Calculated properties

| Formula | System | Theory | Remark | Peak cross-section of the O K-edge absorption (1st of 2 peaks) [Mb] | Peak cross-section of the O K-edge absorption (2nd of 2 peaks) [Mb] |
|---|---|---|---|---|---|
| non-crystalline In-Zn oxide of metal composition In:Zn = 1:2 | O atom (neighbours Zn at 1.93 Å (which has 3 O), Zn at 2.01 Å (4 O), In at 2.18 Å (6 O), In at 2.20 Å (5 O); 2.59 Å from the defect) at an O vacancy (charge +2; the missing O was bonded to 3 In and 1 Zn; nearest metals In at 2.2 Å, Zn at 2.2 Å, In at 2.5 Å, In at 2.5 Å and Zn at 3.2 Å), broadening = 1 eV, energy calibrated to expt. ZnO peak | r2SCAN with a full core hole | not checked against measurements; a learned potential made the glass; includes a lasting rearrangement of the glass | 0.93 | 0.88 |